DFT results

With PBEsol, we obtain for Fe<sub>4</sub>Al<sub>3</sub>(1 0 1) surface (I4/mmm) (8.7 Å film) a total magnetic moment per atom of 1.2 μB/atom.

With HSE06, we obtain for a neutral indium antisite on the aluminum site (InAl) (next to 4 Sb) in In<sub>2</sub>AlPSb<sub>2</sub> (P3m1) (48-atom cell) a theoretical HOMO-LUMO energy gap ΔE<sub>HL</sub> of 0.075 eV.

With PBEsol, we obtain for palladium replacing yttrium (PdY) (15-fold site) in Mn5Si3-type Y<sub>5</sub>Si<sub>3</sub> (1 in 20) a substitutional energy of 1.3 eV.

Calculations on Zr substituting for La in SrLaNiO4 (Cmcm) (1 in 4) with BLYP (remark: doubtful: it includes the strain energy of another functional's geometry) yield a substitutional energy of 0.0 eV.

With HSE06, we obtain for Al substituting for Ga in Ti3Cu2Ga (P4/mmm) (1 in 4) a density of electronic states g(E) within roughly 0.4 eV on either side of the Fermi level of 0.746 states/eV per atom.

Calculations on AlPtPd<sub>2</sub> (C2/m) with WC yield a density of electronic states g(E) within roughly 0.4 eV on either side of the Fermi level of 0.728 states/eV per atom.

Calculations on rock-salt TiN (Fm-3m) with LDA (VWN) yield a density of electronic states g(E) within roughly 0.4 eV on either side of the Fermi level of 0.411 states/eV per atom.

Calculations on LiLaAg2P2 (P-3m1) with PET-OMAD-S (machine-learned potential) yield an incompressibility of 78 GPa.